Calculated properties

| Formula | Symmetry | Functional | K_0 [GPa] |
|---|---|---|---|
| Zr7TiNi8BAs7 | #8 | r2SCAN | 170 |
| Fe6CoAu2 | P4/nmm | r2SCAN | 174 |
| Si4ON4H2 | #36 | r2SCAN+D4 | 57 |
| Co5Al3 | Cmmm | r2SCAN | 190 |